DFT results

Crystal, Case, Functional, Remark, ω_max of H (harmonic) [cm^-1], net charge on H by Bader partitioning [e]
H_O (one H on an O site) in amorphous In-Sn-Zn oxide with In:Sn:Zn = 1:1:1, "charge +1, with H bonded to Sn at 1.87 Å, Zn at 2.06 Å, Sn at 2.12 Å, and 2.55 Å from the nearest O", r2SCAN, a learned potential made the glass; this method's wavenumbers just missed their lab check, 1374, -0.49
"V_O filled by one H in amorphous In-W-O, In:W = 5:1", "-1 charge state, H–W bond lengths 1.77 Å and 2.05 Å, shortest H···O distance 2.28 Å", r2SCAN, a learned potential made the glass; this method's wavenumbers just missed their lab check, 1811, -0.42